Computed values

tetragonal AlCoIrTi (P4mm), (110) facet, t_film = 6.4 Å by HSE06 (remark: doubtful: it includes the strain energy of another functional's geometry) -> surface energy γ 1.94 J/m²